As measured, unstrained AlSb (F-43m) has a band gap of 1.58 eV (indirect). When wurtzite AlSb (space group P63mc) (+3% shear strain between [1-100] and [0001]) is calculated with B3LYP, the theoretical energy band gap is 2.17 eV.

When orthorhombic Cd₅S₂Se₂Te (space group Imm2, no. 44) is calculated with HSE06@PBE, the theoretical energy band gap is 1.08 eV.

When orthorhombic Mg₂Zn₂TeSe₃ (space group Fmm2, no. 42) ((001) in-plane biaxial strain of +0.75%) is calculated with HSE06@PBE, the theoretical energy band gap is 2.37 eV.

When L10 AuCu ((001) in-plane biaxial strain of +1%) is calculated with r2SCAN meta-GGA, the theoretical energy band gap is 0.00 eV.

In experiments on Mg0.5Zn0.5O (alloy), the band gap is 4.5 eV (film, metastable solid solution). When orthorhombic ordered Mg₀.₅Zn₀.₅O (space group Pmn2₁, no. 31) is calculated with PBE+D3(BJ), the theoretical energy band gap is 1.84 eV.

When orthorhombic GeAs₂S₂Te₂ (space group Imm2, no. 44) is calculated with HSE06 hybrid DFT, the theoretical energy band gap is 0.00 eV.

We ran HSE06@PBE on trigonal In₃AlGa₂P₆ (space group P31m, no. 157) (+2% (0001) biaxial strain, out-of-plane dimension fixed) and found that its theoretical energy band gap is 1.53 eV.

When Mo4GaSe8 (space group F-43m) (+0.8% biaxial strain in the (001) plane) is calculated with DFT (PBE), the theoretical energy band gap is 0.00 eV.

We ran PBE0@PBE on cubic ordered Sn₀.₂₅Si₀.₇₅C (space group P4̄3m, no. 215) ((111) in-plane biaxial strain of +0.5%) and found that its theoretical energy band gap is 3.11 eV.

We ran rev-vdW-DF2 on hexagonal In₂BiBr (space group P6̄m2, no. 187) and found that its theoretical energy band gap is 0.00 eV.

In the lab, CoB (Pnma) shows a band gap of 0 eV (a metal, no gap). We ran WC on hexagonal CoB (cobalt monoboride) (space group P6₃/mmc, no. 194) and found that its theoretical energy band gap is 0.00 eV.

When monoclinic Sc₃In₂Al₃N₈ (space group Cm, no. 8) (ordered Cm structure with 67% unlike-atom pairs) is calculated with DFT (PBE), the theoretical energy band gap is 1.69 eV.